First-principles data

orthorhombic MoP2 in #36, In substitutional on Mo (In_Mo), 8.33% In doping
functional: DFT-r2SCAN
lattice parameter along the a axis: 3.205 Å
lattice parameter b: 11.27 Å
lattice parameter c: 5.027 Å
⟨d_NN⟩ (dopant site, 7-fold coordination): 2.676 Å
change in cell volume per atom: 2.508 %

trigonal Hg2ZnSe3 in #156
functional: DFT-r2SCAN
lattice parameter along the a axis: 4.235 Å
lattice parameter c: 10.49 Å
density: 7.167 g cm⁻³
⟨d_NN⟩: 2.561 Å
shortest interatomic contact: 2.444 Å

trigonal In6Se5S in #156
functional: r2SCAN+D3(BJ)
lattice parameter along the a axis: 3.998 Å
lattice parameter c: 25.14 Å

cubic Nb3Rh in #223, As substitutional on Rh (As_Rh), substitution level 1/8
functional: DFT-r2SCAN
lattice parameter along the a axis: 5.144 Å
⟨d_NN⟩ (dopant site, 12-fold coordination): 2.845 Å
change in cell volume per atom: -0.231 %

monoclinic Ca2Rh2Zn in #15
functional: DFT-r2SCAN
lattice parameter along the a axis: 9.786 Å
lattice parameter b: 5.558 Å
lattice parameter c: 7.683 Å
density: 5.741 g cm⁻³
⟨d_NN⟩: 2.691 Å
β angle of the conventional unit cell: 103.4 °

UN2 in Fm-3m
functional: DFT-PBEsol
lattice parameter along the a axis: 5.225 Å
experimental value: a = 5.301 Å (CaF2 type)

cubic Ti4N in #221
functional: DFT-r2SCAN
lattice parameter along the a axis: 4.158 Å

hexagonal Ti3Pd3Ge2Si in #189
functional: DFT-r2SCAN
lattice parameter along the a axis: 6.562 Å
lattice parameter c: 3.672 Å
density: 7.713 g cm⁻³
⟨d_NN⟩: 2.550 Å
shortest interatomic contact: 2.471 Å

trigonal MgZnMo2N4 in #164, O substitutional on N (O_N) (next to 3 Mg and 3 Mo), substitution level 1/16
functional: DFT-r2SCAN
lattice parameter along the a axis: 2.893 Å
lattice parameter c: 10.90 Å
⟨d_NN⟩ (dopant site, 6-fold coordination): 2.178 Å
change in cell volume per atom: 0.299 %

hexagonal Y3Ge5 in #190
functional: DFT-r2SCAN
lattice parameter along the a axis: 6.902 Å
lattice parameter c: 8.334 Å

InGa4P4As in Cm, Zn substituting for Ga (site 3 of 4), 1 in 12
functional: DFT-r2SCAN
lattice parameter along the a axis: 13.08 Å
lattice parameter b: 3.926 Å
lattice parameter c: 9.672 Å
⟨d_NN⟩ (dopant site, 4-fold coordination): 2.371 Å
change in cell volume per atom: -0.251 %

K2CdAsH in P21/m
functional: DFT-HSE06
lattice parameter along the a axis: 7.367 Å
lattice parameter b: 4.551 Å
lattice parameter c: 8.110 Å